crystal & symmetry & case & functional & remark & result & lab value \\
\hline
La$_{2}$O$_{3}$ & #191 & (0001) in-plane biaxial strain of +2%, no out-of-plane cell relaxation & DFT-LDA & - & calculated band gap 1.5 eV & unstrained La2O3 (hexagonal, P-3m1): band gap 5.8 eV \\
Ga$_{4}$TeSe$_{3}$ & #156 & - & PBE+D3(BJ) & without LO-TO splitting & top optical phonon 302 cm-1 & - \\
LaLuAl2O6 & R32 & +2% uniaxial strain along [0001] & DFT (PBEsol) & - & mean transverse strain -0.353 % & - \\
open-framework Si (Si24) & - & - & RPBE & doubtful & shear modulus (Hill average) 47.40 GPa; Young's modulus (Hill average) 117.2 GPa; Poisson's ratio (Hill average) 0.236; Vickers hardness (empirical estimate) 7.158 GPa; longitudinal speed of sound in a polycrystal 8.131 km/s; transverse speed of sound in a polycrystal 4.779 km/s & Si (Fd-3m): Young's modulus 170 GPa (single crystal, bulk value), Poisson's ratio 0.22 (polycrystal, polysilicon), transverse speed of sound 5.34 km/s; Si (cubic, Fd-3m): longitudinal speed of sound 9 km/s; Si (diamond cubic, Fd-3m): shear modulus 63.7 GPa (300 K, square root of c44(c11-c12)/2 from single-crystal constants); Si (diamond, Fd-3m): Knoop hardness 1150 kgf/mm² (300 K) \\
NiCoPtAl$_{3}$ & #99 & - & DFT (PBE) & - & energy of formation -0.7 eV/atom & - \\
CdMgSn2O6 & R3 & +1.2% biaxial strain in the (11-20) plane & r2SCAN+D3(BJ) & doubtful: it includes the strain energy of another functional's geometry & energy relative to the unstrained cell 9.778 meV/atom & - \\
HfTiSe$_{2}$Te$_{2}$ & #156 & - & rev-vdW-DF2 & - & energy of formation -1.1 eV/atom & - \\
BiAlO$_{3}$ & #160 & (0001) plane strained biaxially by +3% & DFT (PBEsol) & - & calculated band gap 2.5 eV & - \\